DFT results

Task: estimate the HISS result for AlC2P (space group I-42d).
Answer: band gap calculated with HISS 2.67 eV and calculated smallest vertical gap relative to the band gap E$_g$, both from HISS 0.00 eV

Task: estimate the HISS result for GaSi2PO2N4 (space group P21).
Answer: band gap calculated with HISS 7.03 eV and calculated smallest vertical gap relative to the band gap E$_g$, both from HISS 0.02 eV

Task: estimate the HISS result for ZnAl$_3$SiN$_5$ (space group P222$_1$, no. 17).
Answer: band gap calculated with HISS 4.86 eV and calculated smallest vertical gap relative to the band gap E$_g$, both from HISS 0.22 eV

Task: estimate the HISS result for LiLu$_2$CH$_3$ (space group P6$_3$/mmc, no. 194).
Answer: band gap calculated with HISS 0.32 eV and calculated smallest vertical gap relative to the band gap E$_g$, both from HISS 1.36 eV